{"compound": "copper selenide CuSe2", "space_group": "Pnnm", "method": "r²SCAN+rVV10", "net spin moment [Bohr magnetons per atom]": 0.00}
{"compound": "CaCu5-type YCo5", "method": "DFT (r2SCAN)", "theoretical E_gap [eV]": 0.00}